Computed values

DFT-r2SCAN predicts that Al3GaS4Se2 (Cm) has a hole mass (harmonic mean over directions) of 1.969 m_e, a shear modulus (Hill average) of 22.61 GPa, a Young's modulus (Hill average) of 55.16 GPa, an energy of mixing from Ga2S2Se and Al2S2Se in the I41md structure of 1.328 meV/atom, a Poisson's ratio (Hill average) of 0.220 and a longitudinal speed of sound in a polycrystal of 4.619 km/s. rVV10 gives a two-dimensional (2D) nanosheet of Mo2 S4 Te2 W1 (Cm) (thickness 1 layer) (remark: doubtful) a hole mass (harmonic mean over directions) of 0.726 m_e. DFT-r2SCAN gives ordered In0.6Ga0.4P0.2As0.8 (Cm) a hole mass (harmonic mean over directions) of 0.086 m_e. DFT-PBEsol predicts that ordered Mg0.4Cd0.6S0.6Se0.4 (R3m) has a hole mass (harmonic mean over directions) of 0.343 m_e, a shear modulus (Hill average) of 16.57 GPa, a Young's modulus (Hill average) of 45.18 GPa, an elastic constant C11 of 82.41 GPa and an elastic constant C12 of 43.69 GPa. rVV10 gives a two-dimensional (2D) nanosheet of ordered InSe0.75S0.25 (P2/m) (2L) a hole mass (harmonic mean over directions) of 2.386 m_e. DFT-r2SCAN predicts that ordered Cd0.75Zn0.25S0.25Te0.5Se0.25 (Pm) has a hole mass (harmonic mean over directions) of 0.199 m_e, a shear modulus (Hill average) of 16.76 GPa, a Young's modulus (Hill average) of 44.98 GPa, a highest zone-centre vibration of the computed cell of 250.1 cm⁻¹, an energy of mixing from Cd3ZnSTe3 and Cd3ZnSSe3 in the Amm2 structure of 19.37 meV/atom and a Poisson's ratio (Hill average) of 0.342. optB86b-vdW gives Ge1 Hf1 O8 Sn2 (Cmmm) a hole mass (harmonic mean over directions) of 1.679 m_e. DFT (LDA) gives Ca1 Na1 P1 (F-43m) (remark: doubtful) a hole mass (harmonic mean over directions) of 3.371 m_e. DFT-r2SCAN predicts that BiSbIn6S12 (Pm) (remark: doubtful) has a hole mass (harmonic mean over directions) of 1.472 m_e. DFT-r2SCAN gives Br6 Ca1 In2 Pb1 (R3) a hole mass (harmonic mean over directions) of 2.516 m_e, a shear modulus (Hill average) of 5.13 GPa, a Young's modulus (Hill average) of 14.09 GPa, an elastic constant C11 of 29.20 GPa, an elastic constant C12 of 20.97 GPa and an elastic constant C13 of 14.89 GPa. DFT-r2SCAN gives Rb2PoBr6 (Fm-3m) a hole mass (harmonic mean over directions) of 1.833 m_e. DFT-PBEsol gives Al3 As2 P1 S3 Zn3 (Cm) a hole mass (harmonic mean over directions) of 0.300 m_e, a shear modulus (Hill average) of 37.95 GPa, a Young's modulus (Hill average) of 97.50 GPa, a highest zone-centre vibration of the computed cell of 445.5 cm⁻¹, an energy of mixing from ZnAlAsS and ZnAlPS in the R3m structure of 0.167 meV/atom and a Poisson's ratio (Hill average) of 0.284.